Calculated properties

crystal	case	functional	remark	principal value of A(⁶⁹Ga) closest to zero [MHz]	middle principal value of A(⁶⁹Ga) by magnitude [MHz]	⁶⁹Ga principal hyperfine coupling constant (largest in magnitude) [MHz]
GaN	fluorine–vacancy defect pair (F_N–Vac_Ga), charge +2, spin 3/2, about Cs symmetry, nucleus: Ga with 4 N at 1.93 to 1.94 Å, 1.93 Å from the atom with the most spin, mean of 2 alike, the lower in isotropic coupling's size of 2 such	hybrid DFT (HSE06)	a state with opposed spins is lower; the ground state is unsure; the isotropic part lacks core polarization	-34.7	-35.1	-35.9